* a-InGaO (In:Ga = 3:1), O atom (of a hydroxyl; neighbours In at 2.14 Å (which has 6 O), In at 2.31 Å (6 O); H at 0.968 Å; 0.97 Å from the defect) at interstitial H (charge -1; as a hydroxyl; nearest metals In at 2.6 Å, Ga at 2.8 Å, Ga at 2.8 Å, In at 2.9 Å and Ga at 3.0 Å): r2SCAN ΔSCF (remark: a learned potential made the glass; it may ionize in a larger cell; metals trap two of the electrons, and in HSE06 such forms are almost never as stable as charge +1; without the cell's charged background, about 0.2 eV higher per unit of positive charge) core-level O 1s binding-energy shift (relative to its element's mean in the defect-free film) 1.13 eV
* amorphous InGaZnO4 (cooled at 270 K/ps), O atom (bonded to 1 In, 1 Ga and 1 Zn; 3.52 Å from the defect) at an O vacancy holding one H (charge +1; as H on metal; the missing O was bonded to 1 In, 1 Ga and 2 Zn; nearest metals Ga at 1.9 Å, Zn at 2.4 Å, Zn at 2.5 Å, In at 2.8 Å and Ga at 3.3 Å): r²SCAN (remark: not checked against measurements; a learned potential made the glass; without the cell's charged background, about 0.2 eV higher per unit of positive charge; with the core hole its sign may differ) initial-state O 1s binding-energy shift (relative to its element's mean in the defect-free film) 0.00 eV, initial-state O 1s binding-energy shift (relative to the same atom without the defect) 0.17 eV
* aqueous Si-Sn scission with HF₂⁻ as the etching species (SiH₂(OH)-SnH₃ cluster for SiGeSn), reactants plus 3 explicit H2O, etchant conc. 1 M, direct non-adduct route: ωB97M-V/C-PCM//B3LYP-D4 (remark: this method missed its lab check) Gibbs energy barrier at 25 °C (largest rise from the reactants or any minimum reached first) 59.9 kJ/mol, log10 of the Eyring rate per bond in s⁻¹ (25 °C, 1 mol/L of etchant) 2.3
* hexagonal boron nitride, Fe incorporated on the B sublattice (FeB): DD-RSH-CAM (remark: less sure for a partly filled d or f shell; this method missed its lab check) transition level above valence band (+1/0) 0.96 eV, transition level below conduction band (+1/0) 5.77 eV, transition level above valence band (0/-1) 4.71 eV, transition level below conduction band (0/-1) 2.02 eV, transition level above valence band (-1/-2) 6.40 eV, transition level below conduction band (-1/-2) 0.33 eV
* zinc-blende GeSi [F4̄3m, #216], Tc incorporated on the Si sublattice (TcSi), ordered alloy, total magnetic moment 1 μB for q = 0 and 0 μB for q = -1: DD-r2SCAN (remark: such values missed their lab check) vertical emission energy if radiative (electron capture at charge 0) 0.62 eV, vertical photoionization energy (electron release from charge -1) 0.74 eV, vertical emission energy if radiative (hole capture at charge -1) 0.36 eV, vertical photoionization energy (hole release from charge 0) 0.47 eV
* bare Ru(0001), bis(cyclopentadienyl)ruthenium adsorbed on a full inhibitor layer of pyridine (bound by pyridine → pyridine*; 2.5 per nm²), 1.57 nm² cell: rev-vdW-DF2//r2SCAN+rVV10 (remark: not checked against measurements) molecular adsorption energy (negative if bound) -0.66 eV
* Al₂O₃(0001) (α phase, bare surface), reaction Al* + 3 Hacnac(g) → Al vacancy holding 3 H + Al(acnac)3(g) (acnac = 4-iminopent-2-en-2-olate) at a top Al atom (originally bonded to 3 O), lateral cell area of 1.37 nm²: RPBE//r2SCAN+rVV10 (remark: r2SCAN+rVV10 missed its lab check on which materials etch) overall reaction energy per atom removed -1.29 eV
* cubic germanium (Ge) [Fd3̄m, #227], (111)[112̄] shear at a constant hydrostatic pressure of 4 GPa, other stress components relaxed, stress and strain relative to the hydrostatic state: RPBE true shear stress (at 1.4% shear strain) 0.56 GPa, true shear stress (at 3.5% shear strain) 1.34 GPa, true shear stress (at 7% shear strain) 2.51 GPa, true shear stress (at 10.5% shear strain) 3.47 GPa, true shear stress (at 14% shear strain) 4.14 GPa, true shear stress (at 17.5% shear strain) 4.52 GPa
* NH₂- and NH-covered beta-phase Si₃N₄(0001) (6.0 and 6.0 per nm², respectively), N atom (in C10H24N3W; bonded to C and W; one of 2 alike) of the adsorbed product of the step N-H* + W(NtBu)2(NMe2)2 → N-W(NtBu)2(NMe2)* + HNMe2, areal coverage of 0.67 per square nanometer: HSE06 ΔSCF on r2SCAN+rVV10 geometries (remark: not checked against measurements; the product may have lower forms) core-level N 1s binding-energy shift (relative to N bonded to C and W in gaseous W(NtBu)2(NMe2)2) -0.94 eV
* trimethyl(pyrrolidino)silane adsorbed on diamond(100)-(2×1), with one H on each dimer atom, molecular adsorption, coverage 0.99 nm⁻²: r2SCAN+rVV10 (remark: not checked against measurements) adsorption energy (negative if bound) -0.63 eV
* Tb-doped polar orthorhombic HfO₂ (Pca2₁) with Tb on 12.5% of cation sites and charge-compensating vacancies on 3.12% of O sites, zero pressure, one Hf₂₈Tb₄O₆₂ SQS: r²SCAN mean static permittivity (at fixed strain) 22.4, static permittivity along the long axis a (at fixed strain) 19.6, static permittivity along b (at fixed strain) 23.0, static permittivity along the polar axis c (at fixed strain) 24.6
* methylated a-SiO₂ slab modeling SiOCH, bearing 2.8 Si-CH₃ groups and 1.4 OH groups per nm², reaction triazole → C2H2N3* + H* (by N-H scission, opening one of the surface's Si-O bonds; triazole = 1,2,4-triazole), lateral cell area: 1.45 nm²: ωB97M-V//r2SCAN+rVV10 (remark: r2SCAN+rVV10 missed its lab check on barriers; one patch of a glass that a learned potential made; the slab may have a lower form) activation barrier (from the adsorbed state) 2.25 eV, transition-state energy (relative to the separated reactants) 1.26 eV
* Ge dangling bond (backed by two Si and one Ge) with added H near the interface of SiO2 on relaxed Si0.5Ge0.5(001), in the Si₀.₅Ge₀.₅, 0.9 Å away from interface 1: r²SCAN (remark: one site in one model; this method missed its lab check) Ge-H bond length (charge state 0) 1.535 Å, harmonic Ge-H stretch wavenumber (charge state 0) 2069 cm-1, anharmonic Ge-H stretch wavenumber (charge state 0) 2000 cm-1, harmonic Ge-D stretch wavenumber (charge state 0) 1473 cm-1, anharmonic Ge-D stretch wavenumber (charge state 0) 1438 cm-1
* the reaction Ta(CH3O)3N* → Ta(CH3O)3* + N* on N-terminated ε-TaN(10-11): RPBE//rev-vdW-DF2 (remark: the saddle is mainly another motion than the bond's breaking) activation barrier from the adsorbed reactant 1.90 eV
* gas-phase dissociation Ru(allyl)2(CO)2 → Ru(allyl)(CO)2 + allyl: ωB97M-V//ωB97X-D3(BJ) (remark: not checked against measurements) bond dissociation energy at 0 K 2.39 eV
* gaseous HfOCl2⁻, doublet, anion of: dichlorooxohafnium: ωB97X-D3(BJ) zero-point energy 0.115 eV